DFT-r2SCAN gives BiTi2O2 in I4/mmm a formation energy per atom of -2.06 eV atom⁻¹.
DFT-HSE06 predicts that KOH in P2_1/c, no. 14 has a calculated E_g (direct) of 5.62 eV.